Computed values

BaCuTeO6 [P312]
functional: r²SCAN
net moment: 0.0 μB/atom

AgZnBr3 [C2/m]
functional: HSE06
calculated band gap: 3.1 eV

Zr5Ni [P4/mmm]
functional: r²SCAN
energy of formation: -0.1 eV/atom

Rb2NiWS4 [Fddd]
functional: r2SCAN+rVV10
mean Bader basin volume (Rb): 27.6 Å³
mean Bader basin volume (Ni): 13.0 Å³
mean Bader basin volume (W): 15.4 Å³
mean Bader basin volume (S): 30.9 Å³

Cs2HgSnCl6 [Fm-3m]
functional: HSE06
calculated band gap: 1.2 eV

MgCo2(PO4)2F2 [P-1]
functional: r2SCAN+U shifted to the HSE06 gap
calculated onset above band gap: 0.02 eV
onset of direct absorption at 10 per μm: 2.52 eV
direct absorption at 589 nm: 0.00 per μm
efficiency of an ideal solar cell 0.5 μm thick by direct absorption: 13.5 %

Na2U2O7 [C2/m]
functional: r²SCAN
bulk modulus: 71 GPa

ScNiIrAl [F-43m]
functional: r²SCAN
absorption of a small sphere in water (400 to 700 nm): 19 μm²/μm³
absorption of a small sphere in water (700 to 1350 nm): 7.4 μm²/μm³

W2MoTe4S2 [P3m1]
functional: r2SCAN+rVV10
permittivity at 633 nm (ε1): 15
permittivity at 633 nm (ε2): 11

ZrZn2Si [P4/mmm]
functional: r²SCAN
permittivity at 633 nm (ε1): 8.6
permittivity at 633 nm (ε2): 19

K4Pu3ZrSe8 [R-3m]
functional: r2SCAN+rVV10
field gradient Vzz (Zr): -0.92 ×10²¹ V/m²
field gradient's asymmetry (Zr): 0.00
quadrupole coupling size (Zr): 3.91 MHz
highest NQR line (Zr): 1.17 MHz

UNi2Ru [P4/mmm]
functional: r²SCAN
reflectance (450 nm): 61 %
reflectance (550 nm): 53 %
reflectance (633 nm): 55 %
reflectance (650 nm): 56 %

SrPdPtGa5 [Imm2]
functional: r²SCAN
bulk modulus: 82 GPa

Pd8SbSe2 [C2/m]
functional: r²SCAN
permittivity at 633 nm (ε1): -6.2
permittivity at 633 nm (ε2): 16

CaAg3Rh4O12 [Im-3]
functional: r²SCAN
states at the Fermi level: 0.29 per eV per atom

BaS6 [Pbca]
functional: r2SCAN+rVV10 shifted to the HSE06 gap
refractive index at long wavelengths: 2.52
electronic permittivity: 6.36
refractive index at 589 nm: 3.22
birefringence at long wavelengths: 0.594
birefringence at 589 nm: 1.320
onset of direct absorption at 1 per μm: 1.99 eV